formula & space group & system & method & remark & harmonic average of the effective mass of holes over crystal directions [m0] \\
\hline
SnCa$_3$O$_5$ & I4/mcm & - & DFT-r2SCAN & - & 2.033 \\
Cu2TiSe2Te & Imm2 & -1.5% biaxial strain in the (001) plane & SCAN+rVV10 & doubtful & 0.578 \\
Rn & P63/mmc & - & r²SCAN+rVV10 & - & 1.133 \\
Ga4TeSeS2 & - & sheet, -1.5% uniaxial strain along a shortest lattice vector & MS2 & - & 0.214 \\
β-nickel(II) oxalate & - & - & MS-PBEl & doubtful & 1.708 \\
C$_8$H$_7$AsO$_2$ & P2$_1$ & - & HSE06+D3(BJ) & doubtful & 7.816 \\
calcium squarate & I4$_1$/amd & uniaxial [100] strain of +1.6% & DFT-PBEsol & doubtful & 2.887 \\
Ba3HfSnO7 & I4mm & - & DFT-r2SCAN & doubtful & 1.552 \\
Rb$_2$KCs$_3$O$_6$ & Imm2 & - & DFT-PBEsol & - & 1.907 \\
dimorphite (tetraarsenic trisulfide) & - & at p = 2 GPa & r²SCAN+D3(BJ) & - & 0.554 \\
Hf$_3$Si$_3$N$_8$ & R3 & biaxially strained by +4.5% in the (0001) plane & DFT-PBEsol & doubtful & 2.077 \\
GaZn$_2$AgS$_4$ & Ama2 & - & mBJ & - & 0.852 \\
CdBa$_2$B$_2$O$_6$ & R$\bar{3}$m & - & DFT-PBEsol & - & 1.381 \\
theta-aluminium oxide & - & [100], [010] shear strain component = +1.12% & mBJ & - & 4.133 \\
TiHfSr$_3$O$_7$ & I4mm & - & DFT-PBEsol & - & 1.388 \\
silicon dioxide & P2$_1$2$_1$2$_1$ & biaxially strained by +2% in the (010) plane & BEEF-vdW & - & 1.820 \\